Simulation summary

Crystal  System  Method  Remark  Result
an N vacancy near the interface of SiO2 on the polar faces of GaN  3.2 Å into the GaN from interface 2, the N face, (000-1), of GaN against SiO2, at a site bonded to 4 Ga  r²SCAN  one site in one model; not converged with the cell's size; the same calculation in HSE06 missed its lab check  E$_{t}$ − E$_{v}$ (+3/+1), GaN 0.30 eV
•N≡Si2Ga dangling bond with an added F, near the interface of Si$_{3}$N$_{4}$ on polar-face GaN  Si$_{3}$N$_{4}$/GaN interface #1 (Ga-polar, (0001)), 1.3 Å on the amorphous Si$_{3}$N$_{4}$ side  HISS  one site in one model; a lower structure may be missing; the passivant doesn't stay bonded at the defect; the defect moves or rebonds away from this site; the same calculation in HSE06 missed its lab check  E$_{t}$ − E$_{v}$ (-1/-2), GaN 1.64 eV